| Crystal | Symmetry | Functional | Remark | Energy of mixing from Cu3TaS4 and Cu3TaSe4 in the P-43m structure [meV/atom] |
|---|---|---|---|---|
| Cu3TaSe3S | #160 | rev-vdW-DF2 | doubtful: it includes the strain energy of another functional's geometry | -4.673 |